Calculated properties

[LDA] Hf5ZrC3N3 (space group Amm2) (remark: doubtful: it includes the strain energy of another functional's geometry): heat of formation = -1.64 eV/atom
[HSE06] Sn2In3PdAg2Cu4 (space group Pm) (remark: doubtful: it includes the strain energy of another functional's geometry): heat of formation = 0.00 eV/atom
[r2SCAN] Ru2Co3 (space group C2/m): heat of formation = 0.19 eV/atom
[PBEsol] Cs2CaCl2I2 (space group I4/mmm): heat of formation = -2.07 eV/atom
[MS-B86bl] Si2CSn (space group P2/m): heat of formation = 0.46 eV/atom
[PET-MAD-S 1.6 (machine-learned potential)] AgTlK2H4 (space group Imm2): heat of formation = -0.11 eV/atom
[r2SCAN] Ba6PN2 (space group C2/m): heat of formation = -0.70 eV/atom
[LDA] VTe2 (space group R3m) (remark: doubtful: it includes the strain energy of another functional's geometry): heat of formation = -0.28 eV/atom